Calculated properties

Calculations on F6SrZn2 [C2/m] with r²SCAN yield a mean distance from F to its nearest neighbour of 2.006 Å.
Calculations on NaHClF [Pmn21] with r²SCAN (remark: doubtful: two programs disagree under PBEsol) yield a mean distance from F to its nearest neighbour of 1.010 Å and a mean distance from Cl to its nearest neighbour of 1.757 Å.